DFT results

Pb4TiO6 (Cc) by G₀W₀@r²SCAN (with r²SCAN's spin-orbit coupling added) -> calculated spin-orbit-corrected G0W0 minimum direct gap 3.37 eV, calculated ΔEg (direct minus fundamental, SOC-corrected G0W0) 0.05 eV
SbAsS3 (Pnma, #62) by G₀W₀@r²SCAN (with r²SCAN's spin-orbit coupling added) -> calculated spin-orbit-corrected G0W0 minimum direct gap 2.07 eV, calculated ΔEg (direct minus fundamental, SOC-corrected G0W0) 0.15 eV
Sn2SeS (P21/m) by G₀W₀@r²SCAN (with r²SCAN's spin-orbit coupling added) -> calculated spin-orbit-corrected G0W0 minimum direct gap 1.63 eV, calculated ΔEg (direct minus fundamental, SOC-corrected G0W0) 0.45 eV
GeSiO4 (I-4, #82) by G₀W₀@r²SCAN (with r²SCAN's spin-orbit coupling added) -> calculated spin-orbit-corrected G0W0 minimum direct gap 8.69 eV, calculated ΔEg (direct minus fundamental, SOC-corrected G0W0) 0.07 eV
In2Ga4O9 (P-3c1, #165) by G₀W₀@r²SCAN (with r²SCAN's spin-orbit coupling added) -> calculated spin-orbit-corrected G0W0 minimum direct gap 4.24 eV, calculated ΔEg (direct minus fundamental, SOC-corrected G0W0) 0.09 eV
Y3Ga5O12 garnet by G₀W₀@r²SCAN (with r²SCAN's spin-orbit coupling added) -> calculated spin-orbit-corrected G0W0 minimum direct gap 6.03 eV, calculated ΔEg (direct minus fundamental, SOC-corrected G0W0) 0.00 eV
ZrGe2O6 (P-31m, #162) by G₀W₀@r²SCAN (with r²SCAN's spin-orbit coupling added) -> calculated spin-orbit-corrected G0W0 minimum direct gap 6.11 eV, calculated ΔEg (direct minus fundamental, SOC-corrected G0W0) 0.23 eV
MgInAlTe4 (I-4, #82) by G₀W₀@r²SCAN (with r²SCAN's spin-orbit coupling added) -> calculated spin-orbit-corrected G0W0 minimum direct gap 1.99 eV, calculated ΔEg (direct minus fundamental, SOC-corrected G0W0) 0.00 eV
AgZnGaTe3 (Cm, #8) by G₀W₀@r²SCAN (with r²SCAN's spin-orbit coupling added) -> calculated spin-orbit-corrected G0W0 minimum direct gap 0.98 eV, calculated ΔEg (direct minus fundamental, SOC-corrected G0W0) 0.00 eV
PON9 (P21/c) by G₀W₀@r²SCAN -> calculated spin-orbit-corrected G0W0 minimum direct gap 7.89 eV, calculated ΔEg (direct minus fundamental, SOC-corrected G0W0) 0.02 eV
PbZrO4 (Cmmm) by G₀W₀@r²SCAN (with r²SCAN's spin-orbit coupling added) -> calculated spin-orbit-corrected G0W0 minimum direct gap 2.62 eV, calculated ΔEg (direct minus fundamental, SOC-corrected G0W0) 0.00 eV
Al2SnGeS6 (Fdd2) by G₀W₀@r²SCAN (with r²SCAN's spin-orbit coupling added) -> calculated spin-orbit-corrected G0W0 minimum direct gap 2.74 eV, calculated ΔEg (direct minus fundamental, SOC-corrected G0W0) 0.00 eV
chalcopyrite ZnSnP2 (I-42d) by G₀W₀@r²SCAN (with r²SCAN's spin-orbit coupling added) -> calculated spin-orbit-corrected G0W0 minimum direct gap 1.64 eV, calculated ΔEg (direct minus fundamental, SOC-corrected G0W0) 0.00 eV
KC4H4O5N2SF·H2O (P-1, #2) by G₀W₀@r²SCAN -> calculated spin-orbit-corrected G0W0 minimum direct gap 7.85 eV, calculated ΔEg (direct minus fundamental, SOC-corrected G0W0) 0.02 eV
TeSe5 (C2, #5) by G₀W₀@r²SCAN (with r²SCAN's spin-orbit coupling added) -> calculated spin-orbit-corrected G0W0 minimum direct gap 1.38 eV, calculated ΔEg (direct minus fundamental, SOC-corrected G0W0) 0.05 eV
Lu2Se2S (Fddd, #70) by G₀W₀@r²SCAN (with r²SCAN's spin-orbit coupling added) -> calculated spin-orbit-corrected G0W0 minimum direct gap 2.60 eV, calculated ΔEg (direct minus fundamental, SOC-corrected G0W0) 0.08 eV
phosphoryl dibromide fluoride (Pnma, #62) by G₀W₀@r²SCAN (with r²SCAN's spin-orbit coupling added) -> calculated spin-orbit-corrected G0W0 minimum direct gap 7.64 eV, calculated ΔEg (direct minus fundamental, SOC-corrected G0W0) 0.00 eV
PbGa2O4 (Ama2, #40) by G₀W₀@r²SCAN (with r²SCAN's spin-orbit coupling added) -> calculated spin-orbit-corrected G0W0 minimum direct gap 5.43 eV, calculated ΔEg (direct minus fundamental, SOC-corrected G0W0) 0.03 eV
YSc(PO4)2 (I-4m2) by G₀W₀@r²SCAN (with r²SCAN's spin-orbit coupling added) -> calculated spin-orbit-corrected G0W0 minimum direct gap 7.92 eV, calculated ΔEg (direct minus fundamental, SOC-corrected G0W0) 0.20 eV
Sb2TeSe2 (C2/m, #12) by G₀W₀@r²SCAN (with r²SCAN's spin-orbit coupling added) -> calculated spin-orbit-corrected G0W0 minimum direct gap 0.63 eV, calculated ΔEg (direct minus fundamental, SOC-corrected G0W0) 0.16 eV
Li5InCl8 (Cmmm) by G₀W₀@r²SCAN (with r²SCAN's spin-orbit coupling added) -> calculated spin-orbit-corrected G0W0 minimum direct gap 6.99 eV, calculated ΔEg (direct minus fundamental, SOC-corrected G0W0) 0.11 eV
Ba2Sb2O7 (Imma) by G₀W₀@r²SCAN (with r²SCAN's spin-orbit coupling added) -> calculated spin-orbit-corrected G0W0 minimum direct gap 3.77 eV, calculated ΔEg (direct minus fundamental, SOC-corrected G0W0) 0.39 eV
Mg3Nb6O11 (P-3m1) by G₀W₀@r²SCAN (with r²SCAN's spin-orbit coupling added) -> calculated spin-orbit-corrected G0W0 minimum direct gap 1.66 eV, calculated ΔEg (direct minus fundamental, SOC-corrected G0W0) 0.47 eV
GaAl2N3 (Cmc2_1, #36) by G₀W₀@r²SCAN (with r²SCAN's spin-orbit coupling added) -> calculated spin-orbit-corrected G0W0 minimum direct gap 5.36 eV, calculated ΔEg (direct minus fundamental, SOC-corrected G0W0) 0.00 eV